Calculated properties

Within PBEsol, the polar Pca2₁ phase of HfO$_{2}$ with 6.25 cat.% Si (σ = 0, Hf$_{30}$Si$_{2}$O$_{64}$ SQS (one configuration), monodomain, direction 1 = longest axis, direction 3 = +P defined from the fluorite structure) (remark: not checked against measurements) is found to have a piezoelectric constant d33,f of a clamped film (along c) of -4.92 pm/V.
Within HSE06, the polar Pca2₁ phase of Hf$_{0.5}$Zr$_{0.5}$O$_{2}$ with 18.8 cat.% Sn (σ = 0, Hf$_{13}$Zr$_{13}$Sn$_{6}$O$_{64}$ SQS (one configuration), monodomain, direction 1 = longest axis, direction 3 = +P defined from the fluorite structure) (remark: not checked against measurements) is found to have a piezoelectric constant d33,f of a clamped film (along c) of -8.32 pm/V.